With r2SCAN, we obtain for orthorhombic LaRe₄GeSi (#38) a field gradient Vzz (La) of -6.40 ×10²¹ V/m², a field gradient's asymmetry (La) of 0.33, a quadrupole coupling size (La) of 31.9 MHz, a highest NQR line (La) of 6.76 MHz, a field gradient Vzz (Ge) of 5.72 ×10²¹ V/m² and a field gradient's asymmetry (Ge) of 0.05.

Calculations on tetragonal Ti₂VCuN (#123) with r2SCAN yield a field gradient Vzz (Ti) of -8.27 ×10²¹ V/m², a field gradient's asymmetry (Ti) of 0.06, a quadrupole coupling size (Ti) of 49.4 MHz, a highest NQR line (Ti) of 10.6 MHz, a field gradient Vzz (V) of -9.53 ×10²¹ V/m² and a field gradient's asymmetry (V) of 0.00.

With r²SCAN+U, we obtain for monoclinic WP₄O₁₂ (#15) a field gradient Vzz (W) of -26.0 ×10²¹ V/m² and a field gradient's asymmetry (W) of 0.92.

With r2SCAN, we obtain for tetragonal Sc₂RuAuC (#123) a field gradient Vzz (Sc) of -7.43 ×10²¹ V/m², a field gradient's asymmetry (Sc) of 0.39, a quadrupole coupling size (Sc) of 39.5 MHz, a highest NQR line (Sc) of 8.34 MHz, a field gradient Vzz (Ru) of -27.7 ×10²¹ V/m² and a field gradient's asymmetry (Ru) of 0.00.

Calculations on CaLaAu4 (I-4m2) with r2SCAN yield a field gradient Vzz (Ca) of 1.94 ×10²¹ V/m², a field gradient's asymmetry (Ca) of 0.00, a quadrupole coupling size (Ca) of 1.92 MHz, a highest NQR line (Ca) of 0.411 MHz, a field gradient Vzz (La) of 4.03 ×10²¹ V/m² and a field gradient's asymmetry (La) of 0.00.

Calculations on monoclinic Sr₆Pd₃Ag (#11) with r2SCAN yield a field gradient Vzz (Ag) of -6.07 ×10²¹ V/m² and a field gradient's asymmetry (Ag) of 0.04.

With r²SCAN+rVV10, we obtain for trigonal Ta₄MoS₈ (#164) a field gradient Vzz (Mo) of -2.55 ×10²¹ V/m², a field gradient's asymmetry (Mo) of 0.00, a quadrupole coupling size (Mo) of 1.35 MHz and a highest NQR line (Mo) of 0.406 MHz.

With r²SCAN+rVV10, we obtain for CsRb2BAs2 (C2/c) a field gradient Vzz (As) of -2.62 ×10²¹ V/m², a field gradient's asymmetry (As) of 0.17, a quadrupole coupling size (As) of 19.7 MHz and a highest NQR line (As) of 9.91 MHz.

With r2SCAN, we obtain for tetragonal LaIrAuGe₂ (#129) a field gradient Vzz (La) of 4.43 ×10²¹ V/m², a field gradient's asymmetry (La) of 0.00, a quadrupole coupling size (La) of 22.0 MHz and a highest NQR line (La) of 4.72 MHz.

Calculations on Ba2CuAgN (P21/m) with r²SCAN+rVV10 yield a field gradient Vzz (N) of 1.72 ×10²¹ V/m², a field gradient's asymmetry (N) of 0.57, a quadrupole coupling size (N) of 0.848 MHz and a highest NQR line (N) of 0.758 MHz.

With r2SCAN, we obtain for rhombohedral Ca₃Mg₂Al₇ (#166) a field gradient Vzz (Mg) of -0.77 ×10²¹ V/m², a field gradient's asymmetry (Mg) of 0.00, a quadrupole coupling size (Mg) of 3.73 MHz and a highest NQR line (Mg) of 1.12 MHz.

Calculations on Sc3Au2Zn (P4/mmm) with r2SCAN yield a field gradient Vzz (Zn) of 1.73 ×10²¹ V/m², a field gradient's asymmetry (Zn) of 0.00, a quadrupole coupling size (Zn) of 5.10 MHz and a highest NQR line (Zn) of 1.53 MHz.

Calculations on SrFeAlO4 (I-4) with r²SCAN+U yield a field gradient Vzz (Sr) of 6.12 ×10²¹ V/m², a field gradient's asymmetry (Sr) of 0.01, a quadrupole coupling size (Sr) of 45.1 MHz, a highest NQR line (Sr) of 7.52 MHz, a field gradient Vzz (Fe) of 6.28 ×10²¹ V/m² and a field gradient's asymmetry (Fe) of 0.01.

Calculations on ScSeS (P21) with r2SCAN yield a field gradient Vzz (S) of 0.74 ×10²¹ V/m², a field gradient's asymmetry (S) of 0.55, a quadrupole coupling size (S) of 1.24 MHz and a highest NQR line (S) of 0.653 MHz.

With r2SCAN, we obtain for Y4C2TeSe (P-6m2) a field gradient Vzz (C) of 0.33 ×10²¹ V/m², a field gradient's asymmetry (C) of 0.00, a field gradient Vzz (Te) of 10.9 ×10²¹ V/m², a field gradient's asymmetry (Te) of 0.00, a field gradient Vzz (Se) of 4.22 ×10²¹ V/m² and a field gradient's asymmetry (Se) of 0.00.

With r²SCAN+U+rVV10, we obtain for triclinic C₁₀H₂₄CoN₂O₁₆S₂ (#2) a field gradient Vzz (N) of 2.97 ×10²¹ V/m², a field gradient's asymmetry (N) of 0.60, a quadrupole coupling size (N) of 1.47 MHz, a highest NQR line (N) of 1.32 MHz, a field gradient Vzz (Co) of 8.60 ×10²¹ V/m² and a field gradient's asymmetry (Co) of 1.

Calculations on orthorhombic Ti₂Ta₃B₆ (#65) with r2SCAN yield a field gradient Vzz (Ti) of -1.15 ×10²¹ V/m², a field gradient's asymmetry (Ti) of 0.67, a quadrupole coupling size (Ti) of 6.87 MHz and a highest NQR line (Ti) of 1.40 MHz.

Calculations on rhombohedral InSnSb₂ (#166) with r²SCAN+rVV10 yield a field gradient Vzz (In) of -0.61 ×10²¹ V/m², a field gradient's asymmetry (In) of 0.00, a quadrupole coupling size (In) of 11.4 MHz, a highest NQR line (In) of 1.91 MHz, a field gradient Vzz (Sn) of 0.67 ×10²¹ V/m² and a field gradient's asymmetry (Sn) of 0.00.

Calculations on tetragonal Ti₂Pd₂Cu₂InAl (#115) with r2SCAN yield a field gradient Vzz (Al) of 0.41 ×10²¹ V/m², a field gradient's asymmetry (Al) of 0.00, a quadrupole coupling size (Al) of 1.44 MHz and a highest NQR line (Al) of 0.433 MHz.

Calculations on hexagonal Zr₅InBi₃ (#193) with r2SCAN yield a field gradient Vzz (In) of 7.01 ×10²¹ V/m², a field gradient's asymmetry (In) of 0.00, a quadrupole coupling size (In) of 131 MHz, a highest NQR line (In) of 21.8 MHz, a field gradient Vzz (Bi) of -5.13 ×10²¹ V/m² and a field gradient's asymmetry (Bi) of 0.34.

With r2SCAN, we obtain for orthorhombic TlNbWO₆ (#74) a field gradient Vzz (Tl) of -7.53 ×10²¹ V/m², a field gradient's asymmetry (Tl) of 0.32, a field gradient Vzz (Nb) of 3.47 ×10²¹ V/m², a field gradient's asymmetry (Nb) of 0.90, a quadrupole coupling size (Nb) of 26.9 MHz and a highest NQR line (Nb) of 4.16 MHz.

Calculations on tetragonal ZrNbIn₂ (#123) with r2SCAN yield a field gradient Vzz (Zr) of 6.61 ×10²¹ V/m², a field gradient's asymmetry (Zr) of 0.00, a quadrupole coupling size (Zr) of 28.1 MHz, a highest NQR line (Zr) of 8.43 MHz, a field gradient Vzz (Nb) of 5.54 ×10²¹ V/m² and a field gradient's asymmetry (Nb) of 0.00.

With r2SCAN, we obtain for orthorhombic PtCuSb (#64) a field gradient Vzz (Cu) of -4.00 ×10²¹ V/m², a field gradient's asymmetry (Cu) of 0.32, a quadrupole coupling size (Cu) of 21.3 MHz, a highest NQR line (Cu) of 10.8 MHz, a field gradient Vzz (Sb) of 8.60 ×10²¹ V/m² and a field gradient's asymmetry (Sb) of 0.72.

With r²SCAN+rVV10, we obtain for monoclinic C₈H₁₂N₆NiO₂S₂ (#14) a field gradient Vzz (Ni) of 2.27 ×10²¹ V/m², a field gradient's asymmetry (Ni) of 0.13, a quadrupole coupling size (Ni) of 8.88 MHz, a highest NQR line (Ni) of 4.45 MHz, a field gradient Vzz (O) of 16.8 ×10²¹ V/m² and a field gradient's asymmetry (O) of 0.27.

Calculations on BeSnP2 (I-42d) with r2SCAN yield a field gradient Vzz (Be) of -0.059 ×10²¹ V/m², a field gradient's asymmetry (Be) of 0.00, a quadrupole coupling size (Be) of 0.076 MHz, a highest NQR line (Be) of 0.038 MHz, a field gradient Vzz (Sn) of 1.45 ×10²¹ V/m² and a field gradient's asymmetry (Sn) of 0.00.

Calculations on In2VF6 (P21/c) with r²SCAN+U yield a field gradient Vzz (In) of -11.1 ×10²¹ V/m², a field gradient's asymmetry (In) of 0.44, a quadrupole coupling size (In) of 207 MHz, a highest NQR line (In) of 34.0 MHz, a field gradient Vzz (V) of -7.93 ×10²¹ V/m² and a field gradient's asymmetry (V) of 0.10.

Calculations on monoclinic Cu₂Ag₅Zn₄ (#12) with r2SCAN yield a field gradient Vzz (Cu) of -1.58 ×10²¹ V/m², a field gradient's asymmetry (Cu) of 0.41, a quadrupole coupling size (Cu) of 8.43 MHz and a highest NQR line (Cu) of 4.33 MHz.

With r2SCAN, we obtain for monoclinic AgScP₂O₇ (#5) a field gradient Vzz (P) of 5.44 ×10²¹ V/m² and a field gradient's asymmetry (P) of 0.31.

With r2SCAN, we obtain for tetragonal Sc₅Al₂Sn (#140) a field gradient Vzz (Al) of -1.47 ×10²¹ V/m², a field gradient's asymmetry (Al) of 0.39, a quadrupole coupling size (Al) of 5.20 MHz, a highest NQR line (Al) of 1.52 MHz, a field gradient Vzz (Sn) of -5.22 ×10²¹ V/m² and a field gradient's asymmetry (Sn) of 0.00.

Calculations on SrTe3 (Pnma) with r²SCAN+rVV10 yield a field gradient Vzz (Sr) of 2.07 ×10²¹ V/m², a field gradient's asymmetry (Sr) of 0.62, a quadrupole coupling size (Sr) of 15.2 MHz and a highest NQR line (Sr) of 2.46 MHz.

With r2SCAN, we obtain for orthorhombic Mg₃Pd₄Ga₄ (#71) a field gradient Vzz (Ga) of -9.02 ×10²¹ V/m², a field gradient's asymmetry (Ga) of 0.25, a quadrupole coupling size (Ga) of 37.3 MHz and a highest NQR line (Ga) of 18.8 MHz.

Calculations on TiNb2B6 (P6/mmm) with r2SCAN yield a field gradient Vzz (Ti) of 1.70 ×10²¹ V/m², a field gradient's asymmetry (Ti) of 0.00, a quadrupole coupling size (Ti) of 10.2 MHz, a highest NQR line (Ti) of 2.18 MHz, a field gradient Vzz (Nb) of 4.79 ×10²¹ V/m² and a field gradient's asymmetry (Nb) of 0.00.